Calculated properties

With PBEsol+D3(BJ), we obtain for perfluoromethane phase II (external pressure of 4 GPa) a computed bandgap energy of 10.97 eV.
With MACE-MPA-0 (machine-learned potential), we obtain for orthorhombic Mg₃HfTi₂Cu₆ (Cmmm, #65) an E_form of -0.10 eV per atom.
With r2SCAN+SOC, we obtain for tetragonal Au₃AgIn₃Sb₂ (I4̄m2, #119) (remark: doubtful: it includes the strain energy of another functional's geometry) an E_form of -0.13 eV per atom.
With LDA, we obtain for orthorhombic SrPbHf₂O₆ (Pmma, #51) (Pmma configuration, 67% heteroatomic pairs) (remark: doubtful: it includes the strain energy of another functional's geometry) a relative energy E_rel (reference: Imm2 ordering) of 0.070 meV/atom.
Calculations on cubic perovskite BaFeO₃ (under uniaxial strain of +1.2% in the [111] direction) with PBEsol+DMFT yield a computed bandgap energy of 0.00 eV.
With PBEsol, we obtain for Ru3NiGa4 (R-3m) a volume of 13.1 Å³ per atom.
Calculations on monoclinic K₄NiPtSe₄ (Cm, #8) with GW (G₀W₀@r2SCAN) yield a computed minimum direct band gap of 1.966 eV.
Calculations on orthorhombic Sr₂LiAgIn₄Sn₂ (Amm2, #38) with HSE06 yield a volume of 27.1 Å³ per atom.